Calculated properties

gas-phase abstraction Rh(acac)(cod) + H → Rh(cyclo[CH2CH2CHCHCH2CHCHCH])(acac) + H2, acac: acetylacetonate, cod: 1,5-cyclooctadiene by r2SCAN-D4//ωB97X-D3(BJ) (remark: the same calculation in ωB97M-V missed its lab check on activation energies) -> enthalpic barrier at 298 K from infinitely separated reactants along the doublet reaction path -16.9 kJ mol⁻¹
gas-phase reaction PbH4 → PbH2 + H2 by r2SCAN-D4//PBE0-D3(BJ) (remark: not checked against measurements) -> enthalpy of activation, ΔH‡, at T = 298 K for one step 150.6 kJ mol⁻¹
the gas-phase abstraction Ru(PhEt)(chd) + OH → Ru(cyclo[C(CH2CH2)CHCHCHCHCH])(chd) + H2O, PhEt: ethylbenzene, chd: 1,3-cyclohexadiene by r2SCAN-D4//ωB97X-D3(BJ) (remark: the same calculation in ωB97M-V missed its lab check on activation energies) -> enthalpic barrier at 298 K from infinitely separated reactants along the doublet reaction path -33.1 kJ mol⁻¹
gas-phase reaction MoO<sub>2</sub>F<sub>2</sub> + SiH<sub>3</sub>N(CH<sub>3</sub>)<sub>2</sub> → MoO<sub>2</sub>(N(CH<sub>3</sub>)<sub>2</sub>)F + SiH<sub>3</sub>F by r2SCAN-D4//ωB97X-D3(BJ) (remark: not checked against measurements) -> enthalpy of activation at 298 K (singlet pathway, from separated reactants) -31.7 kJ mol⁻¹